Simulation summary

LDA on r2SCAN+rVV10 geometries gives substitutional Hf on the Ti site at the (101)-oriented head-to-tail 90° domain wall of tetragonal PbTiO$_3$ (defect charge 0, position (0.5, 0.5, 0.5) in the cell of the nonpolar reference structure, wall area per defect 89 Å²) (remark: not checked against measurements) a defect binding energy at the domain wall, where positive values favor binding of 0.137 eV and a magnitude of the energy change of the defect from one domain to the other of 0.004 eV.

r2SCAN+rVV10 gives the isolated In adatom on Ni(111) at an A step (square microfacet) an E(step foot) − E(terrace) of -0.705 eV.

binary-encounter-Bethe (BEB) theory on G0W0 levels//ωB97X-D3(BJ) gives gaseous GeF4(NCMe) (name: (acetonitrile)tetrafluorogermanium) (remark: not checked against measurements) an incident electron energy at maximum ionization cross section of 100 eV.

HSE06-D3(BJ)//r2SCAN+rVV10 with a ωB97M-V cluster correction predicts that the reaction O-Sn(tBu)(NMe2)2* + NH3 → O-Sn(tBu)(NH2)(NMe2)* + HNMe2 (co-reactant's ligand exchange; following O-H* + Sn(tBu)(NMe2)3 → O-Sn(tBu)(NMe2)2* + HNMe2; the grafted Sn is bonded to one O of the surface) on α-cristobalite SiO$_2$(101) with a single-silanol density of 4.9 nm⁻² (1.63 nm² supercell) (remark: r2SCAN+rVV10 missed its lab check on barriers; a lower path may exist) has an energy barrier relative to the adsorbed reactants of 1.01 eV, an E$_{TS}$ relative to the separated reactants of 0.35 eV and an activation barrier for the reverse reaction, starting from the adsorbed products of 0.77 eV.

HSE06 + a hydrogenic model with r2SCAN's band mass gives an interstitial Ag atom (Ag$_\text{i}$) in Al$_2$AsSb (P$\bar{4}$m2) (atomically ordered alloy) (remark: a lower state may be missing; spin-orbit coupling matters here, and is left out; less sure for a partly filled d or f shell; this method missed its lab check) a transition level ε(+/0) measured from the VBM of 1.32 eV and a transition level ε(+/0) measured down from the CBM of 0.02 eV.

PBEsol ΔSCF on r2SCAN+rVV10 geometries predicts that an O atom (in C5CrO5; bonded to C; O-C 1.15 Å) of the adsorbed product of the step Cr(CO)6 → Cr(CO)5* + CO on monoclinic HfO$_2$($\bar{1}$11) hydroxylated to 2.3 bridged and 2.3 terminal OH groups/nm² (adsorbate coverage of 0.76 per nm²) (remark: not checked against measurements; the product may have lower forms; less sure, as electrons probably drifted into a level that the hole pulls down) has an O 1s XPS chemical shift referenced to the O atom bonded to C in the free Cr(CO)$_6$ molecule of -1.84 eV.

harmonic transition-state theory on RPBE//rev-vdW-DF2 predicts that the reaction RuCp2* → Ru(Cp)* + (Cp)* on Al/Ru-terminated RuAl(110) (remark: the path may rise further; only an estimate, as no saddle converged; the reactant is unbound in this method, so this means little) has a log10(k$_f$/s⁻¹) at 200 °C of -10.8, a log10(k$_f$/s⁻¹) at 300 °C of -6.7 and a log10(k$_f$/s⁻¹) at 400 °C of -3.9.

r2SCAN+rVV10 gives a freestanding (111)-oriented HfO$_2$ thin film 6 cation layers thick, cut from the ferroelectric orthorhombic Pca2_1 phase (polar c axis, 1 OH⁻ and 1 H⁺ on the positive and negative faces respectively, doping 2 Y_Hf and 1 O vacancy per 45 Å², dopants in the slab center) (remark: not checked against measurements) a dopant-induced mean bond-vector change of cation layer 1 (layers counted from the polarization's positive face) of 0.03 Å, a dopant-induced mean bond-vector change of cation layer 2 (layers counted from the polarization's positive face) of 0.13 Å, a dopant-induced mean bond-vector change of cation layer 3 (layers counted from the polarization's positive face) of 0.62 Å, a dopant-induced mean bond-vector change of cation layer 4 (layers counted from the polarization's positive face) of 0.65 Å, a dopant-induced mean bond-vector change of cation layer 5 (layers counted from the polarization's positive face) of 0.26 Å and a dopant-induced mean bond-vector change of cation layer 6 (layers counted from the polarization's positive face) of 0.08 Å.

r2SCAN+rVV10//rev-vdW-DF2 gives the reaction Ru(C6H6)(tmm)* → Ru(tmm)* + C6H6* on Ru(0001) precovered with 7.5 CO per nm² (1.59 nm² cell, tmm: trimethylenemethane) (remark: the same calculation in rev-vdW-DF2 missed its lab check on clean surfaces' barriers; any barrier to entering the layer is left out; DFT didn't follow the whole path) an apparent activation energy relative to the gas-phase reactant of -1.09 eV.

DFT-r2SCAN gives an In atom (bonded to 5 O; 3.21 Å from the defect) at interstitial H (charge -1; as H on metal; nearest metals In at 1.8 Å, In at 1.9 Å, In at 2.9 Å, In at 3.2 Å and In at 3.3 Å) in amorphous In-Ga mixed oxide with a molar In-to-Ga ratio of 3:1 (remark: such values missed their lab check, which had only other elements; a learned potential made the glass; usually not the lowest form at this charge) a ¹¹⁵In NQCC (C_Q) of 256 MHz and a η$_Q$ of 0.69.

HSE06 on r2SCAN geometries predicts that an O atom (bonded to 1 In and 2 Ga; 3.48 Å from the defect) at an O vacancy (charge 0; the missing O was bonded to 2 In, 1 Ga and 1 Zn; nearest metals Zn at 1.4 Å, In at 1.8 Å, In at 2.3 Å, Ga at 2.7 Å and Ga at 3.8 Å) in amorphous phase of In-Ga-Zn-O with 2:3:1 cation stoichiometry (remark: such values missed their lab check; a learned potential made the glass) has a ¹⁷O QCC (C_Q) of 4.11 MHz.

DFT-r2SCAN predicts that a substitutional Re impurity at the W site next to an interstitial H atom (Re$_\text{W}$–H$_\text{i}$) in 2H-Se$_2$W (2H polytype, at the measured lattice, charge 0, C2v symmetry, local vibrational mode: the 2nd highest of 3) has a KE(defect H)/KE(mode) of 0.99 and a polar angle θ of the displacement relative to c (defect H) of 90 °.

DFT-r2SCAN predicts that Au at the [001] Σ13 (320) symmetric tilt grain boundary in fcc Cu (energetically preferred site, 0.69 nm² of boundary area per solute atom) has a shortest Au-Cu distance from the solute of 2.69 Å, a Q$_{Bader}$(Au solute) of -0.51 e and a site volume of the Au solute from Voronoi tessellation of 14.2 Å3.

DFT-r2SCAN predicts that a Ge vacancy near the Al$_2$O$_3$/Ge(001) interface (Ge side of interface 1 (upper Ge(001) face adjoining Al$_2$O$_3$), depth 7.6 Å, site with 4 Ge neighbors) (remark: one site in one model; includes a wider rearrangement of the stack; a nearby site is lower; a lower state of another sort isn't counted; not converged with the cell's size; the same calculation in HSE06 missed its lab check) has an effective correlation energy U (negative for negative-U behavior), charge state -3 of 0.26 eV.

DFT-r2SCAN predicts that an O atom (bonded to 2 Ga and 1 Zn; 2.98 Å from the defect) at an O vacancy holding one H (charge +1; as H on metal; the missing O was bonded to 3 Ga; nearest metals Ga at 1.6 Å, Ga at 2.2 Å, Ga at 2.7 Å, Zn at 3.2 Å and Ga at 3.5 Å) in amorphous Ga-Zn mixed oxide with a molar Ga-to-Zn ratio of 2:1 (remark: such values missed their lab check; a learned potential made the glass) has a ¹⁷O QCC (C_Q) of 5.16 MHz and a η$_Q$ of 0.60.

rev-vdW-DF2 gives CH$_3$C(CH$_3$)NH adsorbate on NiAl(100), Al-terminated (remark: this method missed its lab check) an E$_{ad}$ (negative = bound) of -2.49 eV and an E$_{form}$ (ref. CH$_4$(g), NH$_3$(g), H$_2$(g)) of 0.63 eV.

r2SCAN-D4/SMD//B3LYP-D4 gives the aqueous reaction of HCl with TiF$_3$-NHTi(OH)$_3$ (a model cluster for the oxidised surface of titanium nitride) that breaks the Ti–N bond (explicit solvation by 3 extra waters, 1 molar etchant in preassociated form, bond from metal to entering group formed first) (remark: this method missed its lab check; the change with temperature is unreliable; the metal has fewer neighbors than in many solids, so may react far more easily than its film; the metal may hold too few waters; ωB97M-V's barriers on metals are below measured ones; forms with a further bridge, which can be much lower, were left out) a log₁₀(k$_{TST}$/s⁻¹) per bond (80 °C, [preassociated etchant] = 1 M) of 7.6.

HSE06 on r2SCAN geometries gives an In atom (bonded to 6 O at 2.10 to 2.50 Å) in amorphous In-Ga mixed oxide with a molar In-to-Ga ratio of 1:2 (pristine structure from quench run 6) (remark: such values missed their lab check, which had only other elements; a learned potential made the glass) a ¹¹⁵In NQCC (C_Q) of 183 MHz.

RPBE predicts that a near-interface Si dangling bond with one Ge and two Si back-bonds under HfO$_2$/SiO$_2$ on Si-strained Si$_{0.5}$Ge$_{0.5}$(001) (0.5 Å into the Si0.5Ge0.5 from interface 1, the upper (001) face of Si0.5Ge0.5 against SiO2, total charge 0, reaction: Si-H → bare Si + H in a nearby bond) (remark: one path at one site in one model; the products have a lower arrangement; the same calculation in HSE06 missed its lab check) has a backward barrier of 0.49 eV and a ΔE$_{rxn}$ of 1.80 eV.

DFT-r2SCAN gives an O atom (neighbours Ga at 1.84 Å (which has 4 O), Ga at 1.96 Å (4 O), Ga at 2.08 Å (6 O); 2.44 Å from the defect) at interstitial H (charge -1; as H on metal; nearest metals Ga at 1.6 Å, Ga at 1.9 Å, Ga at 2.9 Å, Ga at 3.0 Å and Ga at 3.4 Å) in non-crystalline Ga$_2$O$_3$ (remark: such values missed their lab check; a learned potential made the glass; usually not the lowest form at this charge; includes a lasting rearrangement of the glass; the sign means little, as η is near 1) a ¹⁷O QCC (C_Q) of 4.18 MHz and a η$_Q$ of 0.89.

RPBE ΔSCF on r2SCAN+rVV10 geometries gives a surface Ir atom (bonded to 9 Ir, and to N and Ti of the adsorbate; 0.2 Å above the adsorbate-free surface's top heavy atom; one of 2 alike) beside the adsorbed product of the step Ti(NMe2)4 → Ti(NMe2)3* + NMe2* on clean Ir(111) (adsorbate coverage of 0.98 per nm²) (remark: its lab check passed, but had no case like this; the product may have lower forms) a binding energy of the Ir 4f7/2 photoemission line (zero at the Fermi level, calibrated using one measured line) of 60.71 eV and an Ir 4f7/2 CLS relative to the substrate component of -0.10 eV.

PBEsol on r2SCAN geometries gives Ir migration by the vacancy mechanism in Ta (Im-3m) (on Ta's site, paired with a vacancy of Ta) (remark: not checked against measurements) an E$_m$ (3D) of 2.07 eV, an energy of the highest solute–vacancy exchange transition state above the lowest-energy solute–vacancy pair of 2.07 eV and an impurity–vacancy binding energy (positive if attractive) of 0.32 eV.

HSE06 on r2SCAN+rVV10 geometries gives 2H-MoS2 (P63/mmc) with Ru on 4.17% of the Mo sites (7.7×10²⁰ cm⁻³) (bulk layered crystal, periodic array of neutral dopants, at the undoped r2SCAN+rVV10 lattice, site symmetry mm2, no spin-orbit coupling) (remark: not checked against measurements) a theoretical E$_C$ − E$_V$ of the undoped host of 1.489 eV.

rev-vdW-DF2 gives HfCp(NH)Cl3 adsorbed on Hf/N-terminated HfN(100) a length of the Hf–N bond in the adsorbed state of 1.99 Å.

RPBE//rev-vdW-DF2 gives HCHO* dissociation into HCO* + H* on the Rh(111) surface at an acac coverage of 1.9 nm⁻² (1.57 nm² cell, acac: acetylacetonate) (remark: any barrier to entering the layer is left out) an apparent activation energy relative to the gas-phase reactant of -0.07 eV.

DFT-r2SCAN predicts that an F interstitial at the coincidence-lattice interface between Al$_3$Sc(111) and N-terminated wurtzite AlN(000$\bar{1}$) (one solute atom per 1.16 nm², with AlN strained 3.2% and 3.2% to fit a 4:13 surface-cell match at 13.9° rotation) (remark: this method missed its lab check; an idealized interface, with no sites tried inside the AlN; the conductor would break within itself first; the fracture surfaces are metastable) has a ΔW$_{sep}$ per solute atom (Rice-Wang), solute on the Al$_3$Sc fracture surface, negative for embrittlement of -0.95 eV and a W$_{sep}$(segregated) − W$_{sep}$(clean) per unit area, solute on the Al$_3$Sc fracture surface of -0.13 J/m².

ωB97M-V with measured sublimation enthalpies predicts that the reaction Co(tmeda)Cl2(g) + 4/21 O3(g) → Co(s) + 6/7 tmeda(g) + 2/7 HCN(g) + 4/7 CO(g) + 2 HCl(g) (tmeda: tetramethylethylenediamine) (remark: this method missed its lab check) has a Δ$_r$H(298 K) of 0.81 eV.

LC-ωPBE-D3(BJ)/SMD//B3LYP-D4 with no outer waters gives the aqueous equilibrium [Al(C2H4NO2)(H2O)4]²⁺ + C2H4NO2⁻ ⇌ [Al(C2H4NO2)2(H2O)2]⁺ + 2 H2O (ligand, in any protonation state: glycinate) (remark: the same calculation in ωB97M-V/SMD missed its lab check; the method's mean absolute error on like measurements is 10.4 log units) a log₁₀ K$_{bind}$ (25 °C) of 18.9.

rev-vdW-DF2 predicts that AlH(CH$_3$)$_2$_ads → AlH(CH$_3$)_ads + CH$_3$_ads on the Al/Co-terminated (110) face of CoAl (areal density of preadsorbed Co = 17.6 nm⁻²) (surface cell area 0.91 nm²) (remark: this method missed its lab check on clean surfaces' barriers; a lower path, on which other bonds change too, may exist; no saddle, as the path falls straight to the products; a reactant or product has no intact minimum; further bonds break past the saddle) has a barrier along the proposed path, relative to the gas-phase reactant of -1.64 eV.

HISS gives a substitutional N impurity at the O site (N$_\text{O}$) in anatase O$_2$Ti (I4$_1$/amd) (spin magnetic moments of 1 and 0 μB in charge states 0 and -1, respectively) (remark: one charge is never the lowest (negative U); the host also self-traps holes; such values missed their lab check) a PL band width W(0 K) for hole capture by the -1 state of 0.68 eV.

rev-vdW-DF2 gives the decomposition of MoO$_2$Cl$_2$* to MoOCl$_2$* + O* over silicon-terminated Mo$_3$Si(110) with preadsorbed molybdenum (17.7 atoms/nm²) (surface cell area 1.35 nm²) (remark: this method missed its lab check on clean surfaces' barriers; the barrier may be far too high, as the path may not begin at the reactant's lowest pose; the clean surface's value is doubtful) a change in transition-state energy from the clean surface, with both energies relative to the gas of -4.66 eV.

DFT-r2SCAN predicts that O migration by the interstitial mechanism in V2AlC (P63/mmc) (at the highest saddle for diffusion within the (001) plane, O next to 2 Al and 1 V) has a shortest oxygen-aluminum distance of 1.80 Å, a shortest oxygen-vanadium distance of 1.94 Å, a distance between the O atom and the closest Al site of the perfect lattice of 1.58 Å and an O jump distance of 1.91 Å.